r2SCAN gives MgMn2NiP2 in P-4m2 a total magnetic moment per atom of 0.00 μ_B/atom.
HSE06+D3 predicts that Ba3Hf2O7 (barium hafnium oxide) in Cmmm, no. 65 has a calculated bandgap energy of 4.93 eV.
r2SCAN gives VCoB (vanadium cobalt boride) in Pnma, no. 62 a calculated bandgap energy of 0.00 eV.
r2SCAN gives LiFeAs in P-62m a theoretical density of 5.01 g/cm³, a cohesive energy (E_coh) of 3.44 eV atom⁻¹ and a DOS at EF of 0.316 per eV per atom.